Simulation summary

r²SCAN gives LiCoV<sub>4</sub>O<sub>8</sub> (space group F-43m) a formation enthalpy of -2.4 eV/atom.

r2SCAN+U+rVV10 gives Sr<sub>2</sub>NiF<sub>6</sub> (space group P2<sub>1</sub>/c) a formation enthalpy of -3.6 eV/atom.

r2SCANh predicts that Y8Al16PN23 (space group Pm) has a formation enthalpy of -1.6 eV/atom.

HSE predicts that SrLa<sub>6</sub>Mn<sub>4</sub>Fe<sub>3</sub>GaO<sub>24</sub> (space group R3) has a formation enthalpy of -2.6 eV/atom.

r²SCAN predicts that Hf<sub>6</sub>Nb<sub>2</sub>C<sub>7</sub> (space group Fm-3m) has a formation enthalpy of -0.9 eV/atom.

r2SCAN+rVV10 gives CaRu<sub>2</sub>O<sub>6</sub> (space group P-31m) a formation enthalpy of -1.7 eV/atom.

r2SCAN+rVV10 gives SbSe<sub>2</sub> (space group P-3m1) a formation enthalpy of -0.2 eV/atom.

optB86b-vdW predicts that monoclinic NbTe<sub>2</sub> (space group C2/m) has a formation enthalpy of -0.5 eV/atom.

r²SCAN gives monoclinic Ga2S3 (space group Cc) a formation enthalpy of -0.8 eV/atom. Experiment gives it a formation enthalpy of -122.8 kcal/mol (298 K).

r²SCAN gives Ta<sub>2</sub>NiRhBe<sub>2</sub> (space group Cmcm) a formation enthalpy of -0.4 eV/atom.

r²SCAN gives Sn<sub>9</sub>As<sub>6</sub>OS<sub>2</sub> (space group Cm) a formation enthalpy of -0.2 eV/atom.

r2SCAN+rVV10 predicts that Ba<sub>4</sub>Bi<sub>5</sub>As<sub>2</sub> (space group P2/m) has a formation enthalpy of -0.9 eV/atom.

r²SCAN gives Li<sub>2</sub>SnBr<sub>6</sub> (space group P4<sub>2</sub>/mnm) a formation enthalpy of -1.2 eV/atom.

r²SCAN gives Sr2CoTaO6 (space group Cm) a formation enthalpy of -2.8 eV/atom.

r²SCAN predicts that VNi<sub>3</sub> (space group P6<sub>3</sub>/mmc) has a formation enthalpy of -0.2 eV/atom.

r²SCAN gives Zn<sub>3</sub>Al<sub>6</sub>SiP<sub>4</sub>Se<sub>8</sub> (space group I-4) a formation enthalpy of -0.8 eV/atom.